Cl occupying the oxygen site in underdense a-InGaZnO4 (ρ = 5.53 g cm⁻³), at an O site with original bond lengths of 1.81 and 1.90 Å (Ga–O) and 2.14 Å (In–O), EF at the CBM, relative to ½Cl2 and ½O2
functional: DD-PBE0
remark: a learned potential made the glass; not checked against measurements; one site in one model
formation energy (charge +1): 2.05 eV

amorphous SiO2 with 4.1 OH per nm², reaction Ru(PhEt)(Et-chd) → Ru(PhEt)* + Et-chd (with further changes of bonds; Ru(PhEt)(Et-chd) = (1-ethyl-1,4-cyclohexadiene)(ethylbenzene)ruthenium), 1.45 nm² cell, gas at 10 Pa
functional: transition-state theory on optB88-vdW//r2SCAN+rVV10
remark: r2SCAN+rVV10 missed its lab check on sticking probabilities; a higher saddle may lie on the way; a lower path may exist; one patch of a glass that a learned potential made; other bonds change too; the products lie above the transition state; the slab has a lower form
log10 of the reaction probability per collision (250 °C): -5.9